Calculated properties

gamma-Si3N4 in Fd-3m was studied in r2SCAN meta-GGA, where its CBM effective mass equals 0.40 m_e. As measured, Si3N4 (amorphous) has an electron mass of 0.5 m_e (film, approximate value).

Within r2SCAN meta-GGA, NbVCo2Ge2 in Pm is found to have a CBM effective mass of 0.50 m_e.

SrGdCuTe$_2$S in Cmcm, #63 was studied in r2SCAN+rVV10, where its CBM effective mass equals 0.49 m_e.

Within r2SCAN+rVV10, beta-thallium tellurite is found to have a CBM effective mass of 1.10 m_e.

Within r2SCAN meta-GGA, MgAuF6 in R-3 is found to have a CBM effective mass of 10.00 m_e.

Within r2SCAN+rVV10, RbBaAsSe$_4$ in P2$_1$/m, #11 is found to have a CBM effective mass of 0.75 m_e.

Within r2SCAN+U, CrTiGeO₆ in #102 is found to have a CBM effective mass of 6.90 m_e.

C10H12AgN5O3 in C2/c was studied in r2SCAN+rVV10, where its CBM effective mass equals 19.00 m_e.

MgSn$_2$O$_3$ in Pnma, #62 was studied in r2SCAN meta-GGA, where its CBM effective mass equals 0.39 m_e.

antimony(III) phosphate (SbPO$_4$) in P2$_1$/m, #11 was studied in r2SCAN+rVV10, where its CBM effective mass equals 2.30 m_e.

Rb2NiCl5 in I4mm was studied in r2SCAN+U+rVV10, where its CBM effective mass equals 3.30 m_e.

Within r2SCAN+rVV10, K4HCl3 in Cmmm is found to have a CBM effective mass of 0.94 m_e.

Within r2SCAN meta-GGA, Cs$_3$AlH$_6$ in Fm$\bar{3}$m, #225 is found to have a CBM effective mass of 0.48 m_e.

Within r2SCAN meta-GGA, SrAc$_2$H$_8$ in Immm, #71 is found to have a CBM effective mass of 0.87 m_e.

K2NiF4-type potassium tetrafluoromanganate(II) was studied in r2SCAN+U, where its CBM effective mass equals 0.56 m_e.

Rb$_2$VPoSe$_2$ in C2/m, #12 was studied in r2SCAN+rVV10, where its CBM effective mass equals 2.30 m_e.